Calculated properties

Within ωB97M-V//r2SCAN+rVV10, the reaction O-H* + MoO2Cl2 → O-MoO2Cl* + HCl at a full inhibitor layer of (diethylamino)trimethylsilane (bound by SiMe3(NEt2) + H* → SiC3H9* + C4H11N; 2.8 per nm²) on amorphous SiO2 with 4.1 OH per nm² (1.45 nm² cell) (remark: not checked against measurements; one patch of a glass that a learned potential made; the slab has a lower form) is found to have a transition-state energy relative to the separated reactants of 0.68 eV, a reaction barrier from the adsorbed state of 1.21 eV, a reaction energy before product desorption, relative to the separated reactants of -0.06 eV and a reaction energy including product desorption, relative to the separated reactants of 0.13 eV.